{"formula": "ordered In0.5Ga0.5P0.5Sb0.5", "sg": "P3m1, trigonal", "xc": "GGA-PBEsol", "length of lattice vector a [Å]": 4.225, "cell parameter along the c axis [Å]": 6.959, "density ρ [g/cm^3]": 5.205, "average distance from each atom to its closest neighbor [Å]": 2.482, "shortest interatomic distance d_min [Å]": 2.369}
{"formula": "ordered LiSbSe1.5S0.5", "sg": "P1, triclinic", "xc": "PET-OMat-S (machine-learned potential)", "Voigt–Reuss–Hill shear modulus [GPa]": 13.72, "isotropic Young's modulus in the Voigt–Reuss–Hill (VRH) scheme [GPa]": 33.47, "ω_max(Γ) of the simulation cell [cm-1]": 279.5, "polycrystalline Poisson's ratio ν (Hill average)": 0.220, "vL (polycrystal) [km/s]": 2.900, "polycrystalline transverse sound velocity [km/s]": 1.738}
{"formula": "LiPt2Sn", "sg": "P63/mmc", "case": "Zn substituting for Li, 1 in 8", "xc": "SCAN", "electronic density of states near the Fermi level (within about 0.4 eV) [states/eV per atom]": 0.411}
{"formula": "ordered GaTe0.125Se0.875", "sg": "P3m1, trigonal", "case": "neutral missing Ga atom (site 7 of 8), supercell of 48 atoms", "xc": "PBE+D3(BJ)", "remark": "doubtful", "net magnetic moment of the simulation cell (spin only) [Bohr magnetons]": 0.370, "largest on-site spin moment [Bohr magnetons]": 0.016}